With LDA on r²SCAN+rVV10 geometries, we obtain for a free-standing (-111) slab of monoclinic (P21/c) ZrO2 with 5 cation layers (per face and per 44 Å² cell: 4 O exchanged, each for 2 F) (remark: not checked against measurements) a surface energy (mean of both faces, relative to the crystal and free HF and H2O at 0 K) of -1.21 J/m2, an energy relative to the bulk monoclinic (P21/c) phase and free HF and H2O at 0 K of -336.0 meV per cation, an energy change from the bare film (per O replaced by 2 F, taking up HF and giving off H2O, negative if favorable) of -1.736 eV and a magnitude of the difference between its faces' vacuum levels of 0.00 eV.